hexagonal Ag1 Cu1 [P6₃/mmc] by BEEF-vdW (remark: doubtful: the cell is unstable against strain in DFT) => elastic constant C11 58.06 GPa, elastic constant C12 87.17 GPa, elastic constant C13 50.14 GPa, elastic constant C33 108.1 GPa, elastic constant C44 23.33 GPa
rhombohedral Cu1 Ga1 O1 S1 [R3̄m] by DFT-PBEsol (remark: doubtful: the cell is unstable against strain in DFT) => elastic constant C11 110.2 GPa, elastic constant C12 147.0 GPa, elastic constant C13 94.09 GPa, elastic constant C33 182.3 GPa, elastic constant C44 -13.65 GPa
trigonal Ga5 In1 N5 Sb1 [P3m1] by PET-OMat-S (machine-learned potential) (remark: doubtful: the cell is unstable against strain in DFT) => elastic constant C11 184.9 GPa, elastic constant C12 61.95 GPa, elastic constant C13 1.80 GPa, elastic constant C33 24.28 GPa, elastic constant C44 -0.90 GPa
tetragonal Ag1 Nb2 [I4/mmm] by DFT-PBEsol (remark: doubtful: the cell is unstable against strain in DFT) => elastic constant C11 282.6 GPa, elastic constant C12 92.61 GPa, elastic constant C13 122.6 GPa, elastic constant C33 251.5 GPa, elastic constant C44 65.82 GPa
tetragonal Al2 Cd1 Te4 [P4/nbm] by optPBE-vdW => elastic constant C11 -730.1 GPa, elastic constant C12 782.8 GPa, elastic constant C13 14.40 GPa, elastic constant C33 70.27 GPa, elastic constant C44 -21.66 GPa
ZrSn2CuN [P4/mmm] by DFT-HSE06 => elastic constant C11 104.5 GPa, elastic constant C12 64.87 GPa, elastic constant C13 56.25 GPa, elastic constant C33 320.3 GPa, elastic constant C44 -18.93 GPa
trigonal Ag2 Al2 Ga1 [P3̄m1] by SevenNet-l3i5 (machine-learned potential) => elastic constant C11 93.47 GPa, elastic constant C12 77.52 GPa, elastic constant C13 62.57 GPa, elastic constant C33 71.05 GPa, elastic constant C44 12.46 GPa
tetragonal Cu1 Mn1 Ni1 [I4mm] by DFT-PBEsol (remark: doubtful: the cell is unstable against strain in DFT) => elastic constant C11 171.1 GPa, elastic constant C12 209.9 GPa, elastic constant C13 145.4 GPa, elastic constant C33 220.7 GPa, elastic constant C44 115.7 GPa
tetragonal Si1 Ta1 Ti1 [P4/nmm] by DFT-HSE06 (remark: doubtful: the cell is unstable against strain in DFT) => elastic constant C11 181.0 GPa, elastic constant C12 219.1 GPa, elastic constant C13 90.92 GPa, elastic constant C33 369.9 GPa, elastic constant C44 80.31 GPa
SrCo2In2 [I4/mmm] by DFT-PBEsol (remark: doubtful: the cell is unstable against strain in DFT) => elastic constant C11 106.5 GPa, elastic constant C12 47.68 GPa, elastic constant C13 57.62 GPa, elastic constant C33 91.32 GPa, elastic constant C44 -52.38 GPa
cubic Ag1 Al2 Pd1 [Fm3̄m] by EAM (force field) => elastic constant C11 66.03 GPa, elastic constant C12 90.97 GPa, elastic constant C44 41.38 GPa
trigonal Ag3 As6 C6 Co1 [P3̄1m] by DFT-PBEsol (remark: doubtful: two programs disagree under PBEsol) => elastic constant C11 -102.5 GPa, elastic constant C12 136.5 GPa
tetragonal O2 Sb2 Se1 [I4/mmm] by N12 => elastic constant C11 171.6 GPa, elastic constant C12 88.86 GPa, elastic constant C13 43.61 GPa, elastic constant C33 122.6 GPa, elastic constant C44 -35.28 GPa
B5N2As2Sb [R3m] by DFT-PBEsol (remark: doubtful: the cell is unstable against strain in DFT) => elastic constant C11 2.25 GPa, elastic constant C12 321.4 GPa, elastic constant C13 74.89 GPa, elastic constant C33 424.5 GPa, elastic constant C44 51.22 GPa
NaBrF2 [P63/mmc] by DFT (LDA) (remark: doubtful: the cell is unstable against strain in DFT) => elastic constant C11 52.06 GPa, elastic constant C12 21.85 GPa, elastic constant C13 30.52 GPa, elastic constant C33 85.23 GPa, elastic constant C44 -12.15 GPa
trigonal C4 Cr1 Hf1 Si2 [P3m1] by DFT-PBEsol (remark: doubtful: the cell is unstable against strain in DFT) => elastic constant C11 341.3 GPa, elastic constant C12 124.9 GPa, elastic constant C13 102.6 GPa, elastic constant C33 343.2 GPa, elastic constant C44 -18.41 GPa